## MgAu, (110) thin film, t ≈ 9 Å, outermost Au atoms replaced with Ag
PBE+D3(BJ) results
D(E) averaged from about 0.2 eV below to about 0.2 eV above EF: 0.361 states/eV per atom

## CuPt-ordered InGaAs2 (R3m), Pb substituting for In, 1 in 7
r2SCAN results
lattice constant a: 4.184 angstrom
c-axis length: 20.64 angstrom
mean dopant–neighbour distance over the 4 closest atoms: 2.737 angstrom
volumetric strain based on volume per atom: 1.779 %

## ordered Cd₀.₈Hg₀.₂S (112̄0) surface (R3m, No. 160), 4.1 Å thick film
r2SCAN results
calculated band gap: 2.21 eV

## ordered Sn₀.₂₅Ge₀.₇₅ (112̄0) surface (P3m1, No. 156), H-terminated 6.2 Å slab
PBEsol results
conduction band minimum below the vacuum level: 3.23 eV

## Cd₃Br₄Cl₂ (P1̄, No. 2), isolated sheet, 2 layers thick
PBEsol+D3 results
calculated band gap: 3.13 eV

## Sc₄YN₅ (C2/m, No. 12), neutral V_N (next to 4 Sc and 2 Y), 30-atom cell, chemical potentials of the pure elements
LDA results
remark: doubtful: it includes the strain energy of another functional's geometry
E_f: 3.85 eV

## TaNb3P4 (C2)
PBEsol results
remark: doubtful: it includes the strain energy of another functional's geometry
mixing enthalpy with respect to I41md NbP and I41md TaP: -1.291 meV per atom

## ordered Sn₀.₅Si₀.₅O₂ (010) surface (Cmmm, No. 65), 12.9 Å thick film
WC results
E_vac − E_VBM: 7.30 eV